DFT results

monolayer LaOI stacked on monolayer InSe
functional: r2SCAN+rVV10
areal binding energy: 10.4 meV/Å²
separation between the two sheets: 3.68 Å
dipole-induced potential step at the interface: -0.0651 eV

VSi<sub>2</sub>/Cd<sub>2</sub>SeTe(110) stack
functional: r2SCAN with HSE06 band edges
remark: this method failed a lab check: a barrier's change between two contacts on one III–V crystal; this method failed a lab check: a barrier's change between two nitrides or other such compounds on Si or Ge
Φ<sub>Bn</sub>: -0.0342 eV
Φ<sub>Bp</sub>: 1.13 eV

Ag(001)/YTaO<sub>4</sub>(−111) interface
functional: r2SCAN+rVV10 with HSE06 band edges
Φ<sub>Bn</sub>: 1.69 eV

Cu(111)/CaZrO<sub>3</sub>(001) interface
functional: r2SCAN+rVV10 with HSE06 band edges
Φ<sub>Bn</sub>: 1.87 eV

In<sub>0.625</sub>Ga<sub>0.375</sub>As<sub>0.125</sub>P<sub>0.875</sub>–In<sub>0.3125</sub>Ga<sub>0.6875</sub>As<sub>0.9375</sub>P<sub>0.0625</sub> heterointerface on In<sub>0.8125</sub>Ga<sub>0.1875</sub>P(001)
functional: HSE06+SOC
barrier height for electrons going from the first layer to the second layer: -0.266 eV
barrier height for holes going from the first layer to the second layer: -0.346 eV
calculated band gap of the first layer: 1.42 eV
calculated band gap of the second layer: 0.811 eV

P63/mmc GaS(0001) on Fm-3m ZrO2(111), fit 2
functional: r2SCAN+rVV10
work of separation: 0.279 J/m2
minimum interfacial distance: 3.09 Å
interfacial dipole shift: 0.0201 eV

monoclinic Bi<sub>2</sub>Se<sub>3</sub>O<sub>10</sub>(100) on kesterite Cu<sub>2</sub>ZnSnS<sub>4</sub>(001)
functional: r2SCAN+rVV10
work of separation: 0.461 J/m2
minimum interfacial distance: 2.39 Å
interfacial dipole shift: 0.348 eV

hexagonal NbB<sub>2</sub>(0001) on orthorhombic Y<sub>3</sub>Ge<sub>5</sub>(001)
functional: r2SCAN+rVV10
work of separation: 3.64 J/m2
minimum interfacial distance: 2.47 Å
contact potential difference Φ(film) − Φ(substrate): 0.193 eV

cubic RbBr(100) on scheelite-type HfGeO<sub>4</sub>(001)
functional: r2SCAN+rVV10
work of separation: 0.361 J/m2
minimum interfacial distance: 3.00 Å
interfacial dipole shift: -1.25 eV

cubic OsSi(100)/trigonal SiO<sub>2</sub>(01-11), fit 3
functional: r2SCAN+rVV10 with HSE06 band edges
barrier height for holes going from the film to the substrate: 3.89 eV
barrier height for electrons going from the substrate to the film: -3.18 eV

tetragonal FeNi(001) on cubic TiC(100), fit 2
functional: r2SCAN+rVV10
work of separation: 3.39 J/m2
minimum interfacial distance: 2.13 Å
contact potential difference Φ(film) − Φ(substrate): 0.415 eV

rhombohedral NaRhO<sub>2</sub>(10-14)/cubic Si(100)
functional: r2SCAN+rVV10 with HSE06 band edges
barrier height for holes going from the film to the substrate: -0.616 eV
barrier height for electrons going from the substrate to the film: 1.52 eV